[SCAN] La2ScAlO6 (R-3, No. 148), under biaxial strain of -0.8% in the (0001) plane: mean electron mass = 1.58 electron masses
[DFT (PBEsol)] In2GaAl3N6 (Cm, No. 8), -2.25% (001) biaxial strain, out-of-plane dimension fixed: hole mass (harmonic mean over directions) = 1.220 m_e, energy relative to the unstrained cell = 16.77 meV/atom, mean in-plane stress, positive in tension = -10.09 GPa
[r2SCAN meta-GGA] cinnabar-type CdTe, lattice parameters set to HgTe values: calculated band gap = 0.4 eV [lab value: unstrained CdTe (F-43m): band gap = 1.45 eV (bulk)]
[PET-OMat-S (machine-learned potential)] GaAlSe3 (C2/m, No. 12) (remark: without LO-TO splitting): top optical phonon = 314 cm⁻¹
[DFT (PBEsol)] SiTeO4 (Cmmm, No. 65): volume = 11 Å³ per atom
[DFT (PBEsol)] MnFeNi2 (P4/mmm, No. 123), under biaxial strain of -3% in the (001) plane: lattice constant a = 3.397 Å, lattice constant c = 3.639 Å, density = 9.024 g/cm³, mean distance to the nearest neighbour = 2.402 Å, shortest distance from Mn to its first shell of neighbours = 2.402 Å, longest distance from Mn to its first shell of neighbours = 2.489 Å
[r2SCAN meta-GGA] HfTi2Nb3C5N (Cm): density of states within about 0.4 eV of the Fermi level = 0.282 states/eV per atom
[SevenNet-l3i5 (machine-learned potential)] AgYSe2 (P3m1, No. 156): lowest optical phonon at the zone centre (negative if imaginary) = 32.43 cm⁻¹
[r2SCAN meta-GGA] Fe (Fm-3m, No. 225) (remark: doubtful): density of states within about 0.2 eV of the Fermi level = 1.595 states/eV per atom, mean Fermi velocity = 3.789 10⁵ m/s
[r2SCAN meta-GGA] Cu (Fm-3m, No. 225): density of states within about 0.2 eV of the Fermi level = 0.284 states/eV per atom, mean Fermi velocity = 11.50 10⁵ m/s
[SevenNet-l3i5 (machine-learned potential)] HfTaSi (Pnma, No. 62): lowest optical phonon at the zone centre (negative if imaginary) = 68.41 cm⁻¹
[r2SCAN meta-GGA] TaReSe4 (P-6m2, No. 187): density of states within about 0.2 eV of the Fermi level = 0.574 states/eV per atom, spin polarisation near the Fermi level = 20.25 %, largest spin moment on one atom = 0.548 μB
[PET-OMat-S (machine-learned potential)] TiMg (Pm-3m, No. 221): volume = 19 Å³ per atom
[DFT (PBEsol)] WMoGe2Si2 (Cm, No. 8): energy of formation = -0.3 eV per atom
[DFT (PBEsol)] GeSSe, two-dimensional crystal, both in-plane lattice constants changed by +4% (remark: doubtful: it includes the strain energy of another functional's geometry): energy relative to the unstrained cell = 57.28 meV/atom
[GW (G₀W₀@PBE)] antifluorite Rb2S, pressurized to 3 GPa: calculated smallest direct gap = 4.561 eV
[DFT (PBE)] FeNiO2 (Imma, No. 74): density of states within about 0.4 eV of the Fermi level = 0.786 states/eV per atom, spin polarisation near the Fermi level = -76.80 %, largest spin moment on one atom = 3.739 μB, energy relative to the R-3m order = -83.31 meV/atom
[SCAN] La2PtZn (P4/mmm, No. 123): calculated band gap = 0.0 eV
[MACE-MPA-0 (machine-learned potential)] SnGe6Si3 (Cm), -1.2% uniaxial strain along [100]: energy relative to the unstrained cell = 1.213 meV/atom, uniaxial stress, positive in tension = -1.392 GPa
[DFT (PBE)] Rb4VS4 (P-43m, No. 215), under biaxial strain of +2% in the (110) plane: volume = 34 Å³ per atom
[DFT-LDA] TaNb2N3 (C2/m, No. 12), pressurized to 10 GPa: density of states within about 0.4 eV of the Fermi level = 0.382 states/eV per atom
[DFT (PBEsol)] CaScSi (P4/nmm, No. 129): density of states within about 0.2 eV of the Fermi level = 1.160 states/eV per atom
[r2SCAN meta-GGA] Au3CuSn4 (C2/m, No. 12), under biaxial strain of -2% in the (001) plane: longest distance from Au to its first shell of neighbours = 2.940 Å, strain normal to the (001) plane = 2.524 %
[GW (G₀W₀@PBE)] half-Heusler ScNiBi (F-43m, No. 216): calculated band gap = 0.5 eV